DFT results

When SrLa4Si3O13(0001) surface (P63) is calculated with r²SCAN (remark: may be polar), the surface energy per unit area is 1.8 J/m2.
We ran r²SCAN on Sc4GaTe(101) surface (Pnma) and found that its surface energy per unit area is 1.0 J/m2.
We ran r2SCAN+rVV10 on Cu3InTe4(110) surface (P-4m2) and found that its surface energy per unit area is 0.5 J/m2.
We ran r²SCAN on the (110) surface of Sr2Ir2In (C2/c) and found that its surface energy per unit area is 1.0 J/m2.
When the (100) surface of Cu2InS3 (Fdd2) is calculated with r2SCAN+rVV10, the surface energy per unit area is 0.7 J/m2.
When BaCu2O2(100) surface (I41/amd) is calculated with r2SCAN+U (remark: may be polar), the surface energy per unit area is 0.9 J/m2.
When CsHoTe2(10-12) surface (P63/mmc) is calculated with r2SCAN+rVV10, the surface energy per unit area is 0.5 J/m2.
We ran r²SCAN on the (021) surface of Cd2P2O7 (P-1) and found that its surface energy per unit area is 0.5 J/m2.
When MgCdSe2(010) surface (Pna21) is calculated with r²SCAN, the surface energy per unit area is 0.4 J/m2.
We ran r2SCAN+rVV10 on Ga4SnSb2S(102) surface (I-42m) and found that its surface energy per unit area is 0.7 J/m2.
When Ba2GeAs2(110) surface (P21/c) is calculated with r²SCAN, the surface energy per unit area is 0.5 J/m2.
When TiS3(10-2) surface (P21/m) is calculated with r2SCAN+D4, the surface energy per unit area is 0.3 J/m2.
We ran r²SCAN on LaNi3In6(131) surface (Pmmn) (no spin) and found that its surface energy per unit area is 1.0 J/m2.
We ran r2SCAN+rVV10 on the (100) surface of Hg5Pb (Pmmn) and found that its surface energy per unit area is 0.5 J/m2.
We ran r2SCAN+rVV10 on the (101) surface of SrRh2Sb2 (P4/nmm) and found that its surface energy per unit area is 1.1 J/m2.
We ran r²SCAN on ErMnAl(103) surface (Imma) and found that its surface energy per unit area is 1.5 J/m2.
We ran r²SCAN on the (311) surface of MgFeCr4O8 (F-43m) (remark: may be polar) and found that its surface energy per unit area is 1.7 J/m2.
When a (100)-oriented surface of manganochromite (MnCr2O4) is calculated with r2SCAN+U (remark: may be polar), the surface energy per unit area is 2.0 J/m2.
We ran r2SCAN+rVV10 on YBi3S6(10-10) surface (R-3) and found that its surface energy per unit area is 0.4 J/m2.
When the (311) surface of AgZnMn4Se8 (F-43m) is calculated with r²SCAN, the surface energy per unit area is 0.5 J/m2.
We ran r²SCAN on Zn2GeS4(110) surface (I-4) and found that its surface energy per unit area is 0.7 J/m2.
When HfMnSi(112) surface (Pnma) is calculated with r²SCAN, the surface energy per unit area is 2.1 J/m2.
When LaInO(101) surface (P4/nmm) is calculated with r²SCAN, the surface energy per unit area is 0.6 J/m2.
We ran r²SCAN on HfW7(211) surface (Im-3m) and found that its surface energy per unit area is 3.5 J/m2.
We ran r²SCAN on NbMoB(170) surface (Cmcm) and found that its surface energy per unit area is 3.3 J/m2.
We ran r²SCAN on Nb3P(221) surface (Pm-3n) and found that its surface energy per unit area is 2.0 J/m2.
When the (10-12) surface of Pt2Si3 (P63/mmc) is calculated with r²SCAN (remark: perhaps lowered by a distortion), the surface energy per unit area is 1.2 J/m2.
We ran r²SCAN on RbSrNb2O6(001) surface (P4/mmm) and found that its surface energy per unit area is 0.8 J/m2.
We ran r2SCAN+rVV10 on TaVC(201) surface (P2/m) and found that its surface energy per unit area is 3.0 J/m2.
We ran r²SCAN on Heusler YMgZn2(211) surface and found that its surface energy per unit area is 1.3 J/m2.
We ran r²SCAN on Ti2MnB2(201) surface (P4/mbm) (no spin) and found that its surface energy per unit area is 3.3 J/m2.
We ran r²SCAN on Zr2RuGa3(31-2) surface (Cm) and found that its surface energy per unit area is 1.5 J/m2.